LaLuTa2O8 (#3) | PBE | ⟨d⟩ from the La site to its 6 NNs 2.425 Å
LaSc5GaN7 (#8) | PBEsol | ⟨d⟩ from the La site to its 6 NNs 2.490 Å